Calculated properties

Task: estimate the PBE0-D3(BJ)/SMD//B3LYP-D4 result for Ga-O bond breaking by F⁻(aq) in Ga2O3 modeled as a GaF2(H2O)-OGa(OH)2(H2O) cluster (3 additional explicit water molecules, 1 M etchant, pathway in which the metal first binds the incoming group) (remark: this method missed its lab check; the change with temperature is unreliable; the metal has fewer neighbors than in many solids, so may react far more easily than its film; the metal may hold too few waters; ωB97M-V's barriers on metals are below measured ones; forms with a further bridge, which can be much lower, were left out).
Answer: log10 of the Eyring rate per bond in s⁻¹ (80 °C, 1 mol/L of etchant) 8.9

Task: estimate the PBE0-D3(BJ)/SMD//B3LYP-D4 result for the Si(GeH3)2(OH)-H + HO2⁻ reaction (Si-H oxidation in water, cluster model of SiGe) (explicit solvation by 3 extra waters, 1 molar etchant, oxidation in more than one elementary step) (remark: this method missed its lab check; the change with temperature is unreliable).
Answer: log10 of the Eyring rate per bond in s⁻¹ (80 °C, 1 mol/L of etchant) 4.3

Q: What does r2SCAN-D4/SMD//B3LYP-D4 give for the acidic hydrolysis of PH(O)(OCH2CH3)-OCH2CH3 at the P-O bond by H3O⁺ in aqueous solution (1 M etchant, 3 more waters treated explicitly, associative channel) (remark: this method missed its lab check; the change with temperature is unreliable; a lower path may exist; probably too high, as the hydronium must stay beside the bond)?
A: The log10 of the Eyring rate per bond in s⁻¹ (80 °C, 1 mol/L of etchant) is -6.6 and the log10 of the Eyring rate per bond in s⁻¹ (160 °C, 1 mol/L of etchant) is -4.6.

Q: What does ωB97M-V/C-PCM//B3LYP-D4 give for the aqueous cleavage of the Si-O bond of Si(OH)3-OSi(OH)3 (a cluster model of SiO2) by water (3 further explicit waters, in pure water, associative path) (remark: this method missed its lab check; the change with temperature is unreliable)?
A: The log10 of the Eyring rate per bond in s⁻¹ (80 °C, in pure water) is -1.3 and the log10 of the Eyring rate per bond in s⁻¹ (160 °C, in pure water) is -0.6.